First-principles data

Compound	Space group	System	Functional	Orientationally averaged lattice thermal conductivity κ_lat with grain-boundary scattering (d = 50 nm, T = 300 K, ML potential, BTE) [W/m-K]
Zn2W3O8	P63mc	temperature: 300, grain: 50	Boltzmann equation in PET-MAD, on a structure that the potential relaxed and DFT didn't	4.68
2H-CuInO2	P63/mmc	temperature: 300, grain: 50	Boltzmann equation in PET-MAD, on a structure that the potential relaxed and DFT didn't	7.80